3C-silicon carbide in No. 216, (B_Si + Vac_Si) complex, 3C polytype, charge -1, spin 1, about Cs symmetry, nucleus: C with 3 Si at 1.84 Å, with the most spin by HSE (remark: the ground state is unsure; may be spin-contaminated) => isotropic ¹³C hyperfine coupling a 56.7 MHz, axial ¹³C hyperfine coupling b (A∥ = a + 2b) 29.6 MHz, net spin on the atom (in its Voronoi cell) 0.694 electrons, net s spin on the atom (in its PAW sphere) 0.027 electrons, net p spin on the atom (in its PAW sphere) 0.338 electrons
cubic C (carbon) in No. 227, (Be_C + Mg_C) complex, charge 0, spin 1, about C3v symmetry, nucleus: C with 4 C at 1.51 to 1.55 Å, 1.51 Å from the atom with the most spin, mean of 6 alike by PBEsol on HSE06 geometries => isotropic ¹³C hyperfine coupling a -3.59 MHz, axial ¹³C hyperfine coupling b (A∥ = a + 2b) 1.42 MHz, net spin on the atom (in its Voronoi cell) 0.016 electrons